DFT results

[r²SCAN+rVV10] V4Fe5Al [P4/mmm] (remark: doubtful): net magnetic moment μ = 0.3 μ_B/atom
[DFT-r2SCAN] Ir3Co4 [R3m]: net magnetic moment μ = 1.2 μ_B/atom
[MS-B86bl] MnFe3 [P4/mmm]: net magnetic moment μ = 1.8 μ_B/atom
[rev-vdW-DF2] MnPdPtO6 [P312]: net magnetic moment μ = 0.3 μ_B/atom
[DFT-r2SCAN] (110) PuSb2 surface [Cmce], 8.6 Å thick film: net magnetic moment μ = 1.8 μ_B/atom
[r²SCAN+rVV10] (010) Ti5TaCo6 surface [Cmmm], 6.3 Å thick film (remark: doubtful): net magnetic moment μ = 0.1 μ_B/atom
[DFT-PBEsol] TbTiSi [P4/nmm], (100) surface, 6.0 Å film: net magnetic moment μ = 2.2 μ_B/atom
[MS-PBEl] BaSr2FeSn2O9 [P-3m1]: net magnetic moment μ = 0.2 μ_B/atom
[DFT-r2SCAN] (010) MgMnZn6 surface [Amm2], 12.4 Å thick film: net magnetic moment μ = 0.4 μ_B/atom
[DFT (LDA)] (10-10) MoCo5 surface [P-62m], 15.1 Å thick film: net magnetic moment μ = 0.7 μ_B/atom
[DFT-PBEsol] ZrMnPt2 [I-4m2]: net magnetic moment μ = 0.9 μ_B/atom
[TASK] NiWO4 [P21/c]: net magnetic moment μ = 0.3 μ_B/atom